With rev-vdW-DF2//r2SCAN+rVV10, we obtain for the reaction O-H* + Ni(dmamp)2 → O-Ni(dmamp)* + Hdmamp (first ligand exchange; dmamp = 1-dimethylamino-2-methyl-2-propoxo) on α-cristobalite SiO2(101) surface with a single-silanol density of 4.9 nm⁻² (1.63 nm² cell) (remark: r2SCAN+rVV10 missed its lab check on barriers; a higher saddle may lie on the way; a lower path may exist; a spin crossing wasn't calculated) an activation barrier (from the adsorbed state) of 1.14 eV, a transition-state energy (relative to the separated reactants) of -0.50 eV, a reverse barrier (from the adsorbed products) of 0.07 eV and an overall barrier (largest rise from any state to a later one, desorption included) of 2.03 eV.
With r2SCAN+rVV10//rev-vdW-DF2, we obtain for the reaction Ir(EtCp)(chd)* → Ir(cyclo[C(CHCH3)CHCHCHCH])(chd)* + H* on Ir(211) precovered with 7.7 CO per nm² (1.82 nm² cell, chd: 1,3-cyclohexadiene) (remark: the same calculation in rev-vdW-DF2 missed its lab check on clean surfaces' barriers; the barrier may be far too high, as the path may not begin at the reactant's lowest pose) an energy of the transition state relative to the gas-phase reactant of -1.90 eV.
Calculations on self-trapped holes (a peroxide at charge +2) in amorphous In-Ga oxide (In:Ga = 1:5) with HSE06 (remark: a learned potential made the glass; not checked against measurements, and a related check on crystals missed) yield a standard deviation over sites at the top of the valence band of the transition level (+2/0) of 0.16 eV and a standard deviation over sites at the top of the valence band of the transition level above valence band (+2/0) of 0.12 eV.
With r2SCAN, we obtain for Ag in Fm-3m (in shear on (111) along [-1-12], other stresses relaxed) (remark: past the first instability in r2SCAN) a shortest Ag-Ag distance (among the unstrained crystal's neighbours, at the highest stress) of 2.74 Å and a longest Ag-Ag distance (among the unstrained crystal's neighbours, at the highest stress) of 3.21 Å.
Calculations on nitrogen in an interstitial position in intermetallic PtAl2 in Fm-3m, #225 (another low site, N next to 4 Al, host Pt displaced off the lattice sites, 0.94 Å from the nearest ideal Pt site) with r2SCAN yield a vibrational energy ħω of N in the fixed host (lowest of three modes) of 55 meV, a vibrational energy ħω of N in the fixed host (middle of three modes) of 55 meV and a vibrational energy ħω of N in the fixed host (highest of three modes) of 61 meV.
With r2SCAN, we obtain for InAlP2, P-4m2 phase, with 6.25% of P replaced by Te (1.4 × 10^21 cm^-3) (ordered alloy, periodic array of neutral dopants, at the undoped r2SCAN lattice, no spin-orbit coupling) (remark: the same calculation in HSE06 missed its lab check; the sampled k-points may miss some valleys) an optical effective mass (undoped host with as many electrons in jellium) of 0.445 m_e and a unscreened plasma energy (undoped host with as many electrons in jellium) of 2.05 eV.
With PBEsol, we obtain for HfO2 with the monoclinic P21/c structure, Lu acceptors on 6.25% of the cation sublattice, O-site vacancies (1.56%) providing charge compensation (clamped to the polar phase's (111) plane at +2% biaxial strain, in its own lowest orientation, one quasi-random Hf30Lu2O63 cell) (remark: not checked against measurements) an energy relative to the polar Pca21 film of -16.2 meV per formula unit.
With PBEsol ΔSCF on r2SCAN geometries, we obtain for a Si atom (bonded to 3 O at 1.65 to 1.71 Å and 1 C at 1.84 Å; bonded to the added C; 3.0 Å into the amorphous SiO2 from the electrode's outer plane) at C on O's site (1.4 Å outside the electrode's outer plane) in a stack of amorphous SiO2 between Mo(110) electrodes with 1.8 more O per nm² (remark: atoms' shifts narrowly missed their lab check; one small model of the interface; the stack has a lower, rebuilt form; the frozen core made Si's shifts 12% too large in test molecules) a core-level Si 2p binding-energy shift (relative to the same atom without the defect) of -0.85 eV, an initial-state part of the Si 2p shift (relative to the same atom without the defect) of -0.37 eV and a final-state (screening) part of the Si 2p shift (relative to the same atom without the defect) of -0.48 eV.
With ωB97M-V/C-PCM//B3LYP-D4, we obtain for cleavage of Ge-O in Ge(SiH3)3-OH by OH⁻ in water, Ge(SiH3)3-OH being a cluster model of SiGe (3 further explicit waters, etchant at 1 mol/L, associative path) (remark: this method missed its lab check) a Gibbs energy of the reactant complex relative to the separated reactants (25 °C) of 9.1 kJ/mol, a Gibbs energy of the first transition state relative to the separated reactants (Ge-O forms and H transfer, 25 °C) of 28.3 kJ/mol, a Gibbs energy of the intermediate relative to the separated reactants (adduct, 25 °C) of 23.9 kJ/mol, a Gibbs energy of the second transition state relative to the separated reactants (Ge-O breaks and H transfer, 25 °C) of 27.1 kJ/mol and a Gibbs energy of the product complex relative to the separated reactants (25 °C) of 7.8 kJ/mol.
With optB88-vdW//rev-vdW-DF2, we obtain for CoCl adsorbed on the mixed aluminum/cobalt-terminated (110) face of CoAl already covered with 3.3 CH3CH(CH2)CH3 species per square nanometer (0.91 nm² cell) (remark: the same calculation in rev-vdW-DF2 missed its lab check on clean surfaces; the program warned about an electronic state) a change in adsorption energy from the clean surface (positive if weaker) of -0.38 eV.
Calculations on oxygen-site nitrogen paired with hafnium-site tin in monoclinic HfO2 (charge 0, spin 1/2, on the O site with 3 Hf at a mean 2.08 Å, about C1 symmetry) with DD-PBE0 on HSE06 geometries (remark: this charge is never the stable one) yield a net spin on all the Hf atoms of -0.01 electrons, a net spin on all the N atoms of 0.88 electrons, a net spin on all the O atoms of 0.13 electrons and a net spin on all the Sn atoms of 0.00 electrons.
Calculations on Co on Ga's site in zinc-blende GaSb in F-43m (charge -1, 3 unpaired electrons) with r2SCAN yield a distance from Co to Sb (the 4 nearest Sb) of 2.55 Å and a stretching force constant between Co and Sb (the 4 nearest Sb) of 5.2 eV/Å².